According to PBEsol+DMFT, a neutral nickel-on-chromium antisite in CrNi$_{3}$ in P6$_{3}$/mmc (simulation box of 24 atoms) has a largest screened d-shell local moment in the paramagnetic phase of 2.401 μ_B and a largest instantaneous d-electron local moment of 3.034 μ_B.

At the PBEsol+DMFT level, the (100) face of SrFeRhAs$_{2}$ in I$\bar{4}$m2 (6.0 Å thin film) shows a largest screened d-shell local moment in the paramagnetic phase of 2.098 μ_B and a largest instantaneous d-electron local moment of 2.426 μ_B.

At the PBEsol+DMFT level, the (0001) face of Co$_{2}$Si$_{3}$ in P$\bar{3}$m1 (4.6 Å thin film) shows a largest screened d-shell local moment in the paramagnetic phase of 0.152 μ_B, a largest instantaneous d-electron local moment of 1.329 μ_B and a m*/m$_{band}$ of 1.243.

According to PBEsol+DMFT, a neutral missing platinum atom (site 2 of 4) in HfMn$_{2}$Pt$_{9}$ in P4/mmm (simulation box of 24 atoms) has a largest screened d-shell local moment in the paramagnetic phase of 4.037 μ_B and a largest instantaneous d-electron local moment of 4.128 μ_B.

At the PBEsol+DMFT level, NbC2 in P63/mmc shows a largest screened d-shell local moment in the paramagnetic phase of 0.066 μ_B, a largest instantaneous d-electron local moment of 1.692 μ_B and a m*/m$_{band}$ of 1.089.

According to PBEsol+DMFT, CrAsTe in P213 has a largest screened d-shell local moment in the paramagnetic phase of 3.368 μ_B and a largest instantaneous d-electron local moment of 3.577 μ_B.

At the PBEsol+DMFT level, CrCoAl$_{5}$ in P4/mmm shows a largest screened d-shell local moment in the paramagnetic phase of 2.366 μ_B and a largest instantaneous d-electron local moment of 2.940 μ_B.

At the PBEsol+DMFT level, AuRhGeSe$_{4}$ in Imma shows a largest screened d-shell local moment in the paramagnetic phase of 0.000 μ_B and a largest instantaneous d-electron local moment of 1.194 μ_B.

At the PBEsol+DMFT level, the (010) face of monoclinic indium orthoniobate (5.8 Å thin film) shows a largest screened d-shell local moment in the paramagnetic phase of 0.000 μ_B and a largest instantaneous d-electron local moment of 1.366 μ_B.

According to PBEsol+DMFT, V substituting for Ga in Ti2GaN in P63/mmc (1 in 8) has a largest screened d-shell local moment in the paramagnetic phase of 2.018 μ_B and a largest instantaneous d-electron local moment of 2.651 μ_B.

According to PBEsol+DMFT, Mn substituting for Co (site 2 of 4) in Co4PtNi3 in R3m (25% Mn) has a largest screened d-shell local moment in the paramagnetic phase of 3.187 μ_B and a largest instantaneous d-electron local moment of 3.446 μ_B.

At the PBEsol+DMFT level, Sr substituting for Ba (site 2 of 2) in Ba3FeSn2O9 in P-3m1 (1 in 9) shows a largest screened d-shell local moment in the paramagnetic phase of 3.946 μ_B and a largest instantaneous d-electron local moment of 4.081 μ_B.